Simulation summary

With r²SCAN+U, we obtain for CeHf2MoO8 (Cmmm) a mean Bader basin volume (Ce) of 15.5 Å³, a mean Bader basin volume (Hf) of 10.2 Å³, a mean Bader basin volume (Mo) of 10.6 Å³ and a mean Bader basin volume (O) of 13.8 Å³. With r2SCAN, we obtain for SrCrN$_{3}$ (P2$_{1}$/m) a mean Bader basin volume (Sr) of 17.5 Å³, a mean Bader basin volume (Cr) of 9.0 Å³ and a mean Bader basin volume (N) of 14.0 Å³. Calculations on C$_{10}$H$_{20}$O$_{2}$ (P2$_{1}$) with r²SCAN+rVV10 yield a mean Bader basin volume (C) of 8.0 Å³, a mean Bader basin volume (H) of 6.5 Å³ and a mean Bader basin volume (O) of 15.6 Å³. Calculations on Fe7Co (Im-3m) with r2SCAN yield a mean Bader basin volume (Fe) of 11.5 Å³ and a mean Bader basin volume (Co) of 12.0 Å³.